Computed values

crystal & symmetry & method & σ_abs/V for a small spherical nanoparticle in water at λ = 400–700 nm [μm²/μm³] & σ_abs/V for a small spherical nanoparticle in water at λ = 700–1350 nm [μm²/μm³] \\
\hline
hexagonal SrNi2Rh3 & P6/mmm, no. 191 & r2SCAN meta-GGA & 13 & 3.1 \\